Calculated properties

r²SCAN-D4/SMD//B3LYP-D4 with no outer waters and a literature proton hydration energy run on aqueous equilibrium [Ge(C4H4O6)(OH)3(H2O)]⁻ ⇌ [Ge(C4H3O6)(OH)3]²⁻ + H2O + H⁺, ligand, in any protonation state: L-tartrate (remark: the same calculation in ωB97M-V/SMD missed its lab check; the method's mean absolute error on like measurements is 4.0 log units) finished: pKa at 25 °C = 1.7
LC-ωPBE-D3(BJ)/SMD//B3LYP-D4 run on aqueous cleavage of the Si-O bond of Si(CH2Cl)(OH)2-OSiH3 (a cluster model of a low-k film or a silane's monolayer) by H3PO4, 3 further explicit waters, etchant at 1 mol/L, associative path (remark: this method missed its lab check) finished: Gibbs energy of the reactant complex relative to the separated reactants (25 °C) = 20.6 kJ/mol, Gibbs energy of the first transition state relative to the separated reactants (Si-O forms, 25 °C) = 58.5 kJ/mol, Gibbs energy of the intermediate relative to the separated reactants (adduct, 25 °C) = 51.9 kJ/mol, Gibbs energy of the second transition state relative to the separated reactants (Si-O breaks and H transfer, 25 °C) = 76.4 kJ/mol, Gibbs energy of the product complex relative to the separated reactants (25 °C) = 26.1 kJ/mol
DFT-r2SCAN run on interstitial H in amorphous In-Zn oxide (In:Zn = 5:1) (remark: a learned potential made the glass; not checked against measurements; the RPA puts such levels lower in energy) finished: standard deviation over sites of the transition level (+1/-1, counting only the hydride at -1) = 0.20 eV
HSE06 (relaxed in HSE06) run on amorphous InGaZnO₄ (quenching rate = 3 K/ps) with one O atom replaced by N, at an O site originally bonded to Ga at 1.84 Å, In at 2.06 Å, In at 2.12 Å, Fermi level at the conduction band minimum, against ½N2 and ½O2 (remark: a learned potential made the glass; not checked against measurements, and a related check on crystals missed; one site in one model) finished: formation energy (charge +1) = 5.71 eV, formation energy (charge 0) = 4.56 eV, formation energy (charge -1) = 3.65 eV
rev-vdW-DF2 run on the reaction CH2N* → HCN* + H* on Ni/Si-terminated NiSi(111) (remark: not checked against measurements) finished: reaction energy (each species adsorbed separately) = -0.06 eV
scalar-relativistic r²SCAN run on pair of neutral Kr and Bi atoms in vacuum, lowest electronic state found, spin-unrestricted finished: net number of unpaired spins (0.35 Å apart) = 3, net number of unpaired spins (0.4 Å apart) = 1, net number of unpaired spins (0.45 Å apart) = 5, net number of unpaired spins (0.5 Å apart) = 5, net number of unpaired spins (0.6 Å apart) = 5, net number of unpaired spins (0.7 Å apart) = 1
ωB97M-V//ωB97X-D3(BJ) run on Al(CH₃)₂Cl···SiCl₂ reactant complex on the gas-phase insertion pathway to Al(SiCl₃)(CH₃)₂, singlet (remark: not checked against measurements) finished: enthalpy at 298 K relative to the separated reactants = -81.7 kJ/mol
optB88-vdW//rev-vdW-DF2 run on reaction Ti(C₂H₅)I₃* + H* → TiI₃* + C₂H₆* on Al-terminated Al₃Ti(110) (remark: this method puts whole depositions too far uphill) finished: reaction energy (each species adsorbed separately) = -0.48 eV
r²SCAN+rVV10 run on hydroxylated (1̄11) face of monoclinic-phase HfO₂ with singly coordinated OH at 2.3 nm⁻² and bridging OH at 2.3 nm⁻², band of the torsion of OH bonded to Hf (mixed with the motion of the slab's own bonds; one mode per cell) at the reacting site before the step O-H* + MoO2Cl2 → O-MoO2Cl* + HCl, 1.3 nm² cell (remark: not checked against measurements; less sure, as it couples to atoms that were held) finished: infrared intensity (per cell, field normal to the surface) = 21 km/mol
HSE06-D3(BJ)//r²SCAN+rVV10 run on 2×1-reconstructed Si(001) with unrebonded SB steps, otherwise H-terminated, reaction GaCl3(g) → GaCl2* + Cl* (dissociative adsorption) at two neighbouring atoms of a step's edge (bare Si and bare Si), 4.73 nm² cell (remark: not checked against measurements) finished: reaction energy (from the separated reactants to the product) = -3.10 eV
LC-ωPBE-D3(BJ)/SMD//B3LYP-D4 with no outer waters run on aqueous conversion of [Al(H3SiO4)(OH)(H2O)4]⁺ (octahedral, singlet, ligand bound by 1 O, protonated at O ×3) to [Al(H3SiO4)(OH)(H2O)3]⁺ (trigonal bipyramidal, singlet, ligand bound by 1 O, protonated at O ×3), balanced by liquid water; ligand, in any protonation state: silicate (remark: not checked against measurements) finished: standard Gibbs energy change at 25 °C = 1.2 kJ/mol
B2GP-PLYP-D3(BJ)//ωB97X-D3(BJ) run on the gas-phase dissociative electron attachment e⁻ + RuO2Cl2 → RuOCl2⁻ + O (remark: not checked against measurements) finished: thermochemical threshold energy at 0 K = 1.38 eV
r²SCAN on r²SCAN+rVV10 geometries run on adsorbate-free Mo(110), surface Mo atom (bonded to 10 Mo, and to S of the adsorbate; 0.1 Å above the adsorbate-free surface's top heavy atom; one of 2 alike) beside intact adsorbed MeSH, coverage 0.89 per nm² (remark: at best metastable, as a reacted form is lower) finished: Bader charge of Mo (ground state) = 0.12 e, Bader charge of Mo (with the core hole, counting its charge) = -0.33 e
r²SCAN+rVV10 run on orthorhombic antipolar ZrO₂ (space group No. 61, Pbca) containing carbon on 6.25% of its cation sites, stress-free, one quasi-random Zr30C2O64 cell finished: volume per cation site = 33.72 Å³
r²SCAN+rVV10 run on Si₃₆N₂₂C₂₈H₅₄ model of a-SiCN:H at 39 at% H, reaction Si-C + HBr → Si-Br + H-C of one molecule with one Si-C bond, at one 1.89 Å bond picked for a low transition state, with the attacked Si bonded to 1 H, 2 N and 1 C, and the leaving C to 1 H and 3 Si at angles of 99°, 112° and 124° to the bond, at the transition state (remark: the glass is a bond-switching model; the highest of 2 saddles) finished: imaginary wavenumber with the rest of the glass held still = 1005 cm-1, distance from the attacked Si to the leaving C = 2.02 Å, distance from the attacked Si to the molecule's Br = 3.36 Å, distance from the molecule's Br to the transferred H = 1.76 Å, distance from the leaving C to the transferred H = 1.49 Å
RPBE on rescaled r²SCAN geometries run on NbAs (#109), free-standing (100) slab, 0.69 nm thick,, 4 atomic layers, 300 K, current along [001] (remark: not checked against measurements; a slightly lower magnetic state may exist) finished: ballistic conductance per width = 2.15 G₀/nm, ballistic conductance per cross-sectional area = 0.238 ×10¹⁵ S/m², ratio to the bulk's ballistic conductance per area = 10.8, ratio to the bulk's conductivity (at the same constant relaxation time) = 7.83